Calculated properties

Ti3SeO8 [P1], substitutional S impurity at the O site (site 3 of 8), substitution level 1/24 by vdW-DF-cx -> calculated widest gap near the Fermi level 1.742 eV, calculated gap between filled and empty levels 1.742 eV
Sr2AgZn [Pm] by PBEsol -> lattice constant a 4.483 Å, lattice constant b 4.566 Å, lattice constant c 6.313 Å, density 4.789 g/cm³, mean distance to the nearest neighbour 2.994 Å, mean distance from Sr to its 7 nearest neighbours 3.347 Å
Cs3H2F [I4/mmm] by LDA -> volume 26.6 Å³ per atom
Sr2BiF2 [I4/mmm], neutral Sr vacancy, 25-atom host supercell by PBEsol -> density of states within about 0.4 eV of the Fermi level 0.187 states/eV per atom
CaRhCoP2 [I-4m2], neutral antisite Co on the Rh sublattice, 25-atom host supercell by PBEsol+DMFT -> largest lasting moment of a d shell in the paramagnet 0.488 μB, largest instantaneous moment of a d shell 1.432 μB
Ni9AlGe2 [P4/mmm] by SOGGA -> density of states within about 0.4 eV of the Fermi level 0.881 states/eV per atom, spin polarisation near the Fermi level -9.52 %, largest spin moment on one atom 0.137 μB
KLi6TaO6 [R-3m], neutral Ta vacancy, 56-atom cell, chemical potentials of the pure elements by r²SCAN -> formation energy 18.27 eV
perovskite ZnGeO3(100) surface [Pnma], 5.1 Å thick by r2SCAN+SOC -> electron affinity 4.53 eV
InAl3P4 [Pm], neutral antisite In on the P sublattice (site 1 of 4), 32-atom cell, chemical potentials of the pure elements by r²SCAN -> formation energy 4.01 eV
In3Ga2P2As3 [C2] by r²SCAN -> volume 25.0 Å³ per atom
NbRuGe [P-6m2], (11-20) surface, 8.5 Å film by HSE06 -> density of states within about 0.2 eV of the Fermi level 0.616 states/eV per atom
Zr2FeNi9 [P4/mmm], neutral Zr-on-Ni antisite (site 4 of 4), 48-atom cell by r²SCAN -> density of states within about 0.4 eV of the Fermi level 0.420 states/eV per atom, spin polarisation near the Fermi level -33.75 %, net spin moment of the cell 18.62 μB, largest spin moment on one atom 3.320 μB
PbCdBr2I2 [C2/m], sheet, 1 layer by LDA -> electron affinity 4.15 eV
GaSF [P3m1], freestanding sheet, N = 2 layers by HISS -> calculated smallest direct gap 1.708 eV
NaBaScSi2O7 [P2_1/m], neutral O vacancy (site 2 of 5), 24-atom cell, chemical potentials of the pure elements by HSE06 -> formation energy 5.95 eV
Ca2MgRh3, slab model of the (10-10) surface, around 10 Å in thickness, indices relative to the ordered structure's axes, outermost Ca exchanged for La by rev-vdW-DF2 -> density of states within about 0.2 eV of the Fermi level 0.798 states/eV per atom
Hf2Ta3Nb2C7 [I4mm], B substituting for C (site 6 of 7), 14.3% B by PBEsol -> density of states within about 0.4 eV of the Fermi level 0.315 states/eV per atom
ZrTa5Ru6 [P2/m], (001) surface, 20.4 Å film by r2SCAN+SOC -> work function 4.68 eV
HfZr3Se6Te2 [Cm], substitutional Br impurity at the Se site (site 4 of 6), substitution level 1/24 by PET-MAD-S 1.6+D3(BJ) (machine-learned potential) -> substitution energy -0.45 eV
Nb2Cr3Mo [R-3m] by OFR2 -> density of states within about 0.4 eV of the Fermi level 1.107 states/eV per atom, energy of mixing from NbCr2 and NbMo2 in the Fd-3m structure 27.43 meV/atom
TaMo3C2N2 [P-6m2] by vdW-DF-cx -> density of states within about 0.2 eV of the Fermi level 0.253 states/eV per atom
Y4Rh2Au [R-3m], (10-11) surface, 8.2 Å film by BEEF-vdW -> density of states within about 0.2 eV of the Fermi level 0.933 states/eV per atom
CuAu-ordered CuInS2 [P-4m2], Mo substituting for In, 1 in 8 by GW (G0W0@HSE06) (remark: doubtful) -> calculated widest gap near the Fermi level 0.571 eV, calculated gap between filled and empty levels 0.571 eV [lab value: undoped CuInS2 (chalcopyrite, I-42d): band gap = 1.5 eV]
Sb6STe8 [Cm], sheet, 2 layers by r2SCAN+rVV10 (remark: doubtful) -> electron affinity 4.54 eV